DFT results

alpha-quartz germanium(IV) oxide, Al–P defect pair (Al_Ge–P_Ge), C1-symmetric defect with net charge 0 by RPBE at r2SCAN's lattice → mean P–O distance (defect P to 4 O neighbours) 1.560 Å, mean Al–O distance (defect Al to 3 O neighbours) 1.748 Å